* CsGeSb in P63mc, on the lattice of CsSnSb: r2SCAN mean distance to the nearest neighbour 3.224 Å, mean distance from the Ge site to its 3 nearest neighbours 2.881 Å
* sodium monouranate (Na2UO4) in Pbam, +4.5% shear strain between [010] and [100]: r2SCAN mean distance to the nearest neighbour 2.118 Å, shortest distance from U to its first shell of neighbours 1.909 Å, longest distance from U to its first shell of neighbours 1.928 Å
* hafnium dioxide (HfO2) in Fm-3m, on the lattice of NpO2: PBEsol mean distance to the nearest neighbour 2.304 Å, mean distance from the Hf site to its 8 nearest neighbours 2.304 Å
* Pd4Ag in R-3m, +2% uniaxial strain along [11-20], other dimensions held: r2SCAN mean distance to the nearest neighbour 2.780 Å, shortest distance from Pd to its first shell of neighbours 2.776 Å, longest distance from Pd to its first shell of neighbours 2.858 Å
* Ba2LaSbO6 in Fm-3m, on the lattice of Ba2DySbO6: PBEsol mean distance to the nearest neighbour 2.190 Å, mean distance from the La site to its 6 nearest neighbours 2.252 Å
* In2GaN3 in P3m1, on the lattice of In2AlN3: r2SCAN mean distance to the nearest neighbour 2.032 Å, mean distance from the Ga site to its 4 nearest neighbours 2.007 Å
* Sc3TeS2 in P-3m1, -2.25% biaxial strain in the (0001) plane, other dimensions held: r²SCAN+D3(BJ) mean distance to the nearest neighbour 2.647 Å, shortest distance from Te to its first shell of neighbours 2.851 Å, longest distance from Te to its first shell of neighbours 2.926 Å
* Li2MgSiS4 in I-4, +2% biaxial strain in the (001) plane, other dimensions held: HSE06 mean distance to the nearest neighbour 2.271 Å, shortest distance from Si to its first shell of neighbours 2.137 Å, longest distance from Si to its first shell of neighbours 2.137 Å